DFT results

r2SCAN+U shifted to the HSE06 gap gives Co2(AsO4)Cl (P21/m) a threshold energy for direct absorption of 1 per micrometer of 4.68 eV, a calculated absorption edge offset above Eg of 0.20 eV, a threshold energy for direct absorption of 10 per micrometer of 5.39 eV, an absorption coefficient at 589 nm from direct transitions of 0.00 per μm and an ideal solar cell efficiency for a 0.5 μm thick absorber with direct absorption only of 0.0 %.
r2SCAN+rVV10 shifted to the HSE06 gap predicts that orthorhombic Cs2LiCaCl5 (Cmc21) has a threshold energy for direct absorption of 1 per micrometer of 6.68 eV, a calculated absorption edge offset above Eg of 0.23 eV, a threshold energy for direct absorption of 10 per micrometer of 7.48 eV, an absorption coefficient at 589 nm from direct transitions of 0.00 per μm and an ideal solar cell efficiency for a 0.5 μm thick absorber with direct absorption only of 0.0 %.
r2SCAN shifted to the HSE06 gap predicts that orthorhombic K5NbO4Cl2 (Amm2) has a threshold energy for direct absorption of 1 per micrometer of 5.86 eV, a calculated absorption edge offset above Eg of 0.51 eV, a threshold energy for direct absorption of 10 per micrometer of 6.72 eV, an absorption coefficient at 589 nm from direct transitions of 0.00 per μm and an ideal solar cell efficiency for a 0.5 μm thick absorber with direct absorption only of 0.0 %.
r2SCAN shifted to the HSE06 gap gives trigonal TlRhMo2O8 (P-3m1) a threshold energy for direct absorption of 1 per micrometer of 3.56 eV, a calculated absorption edge offset above Eg of 0.13 eV, a threshold energy for direct absorption of 10 per micrometer of 3.56 eV, an absorption coefficient at 589 nm from direct transitions of 0.00 per μm and an ideal solar cell efficiency for a 0.5 μm thick absorber with direct absorption only of 1.0 %.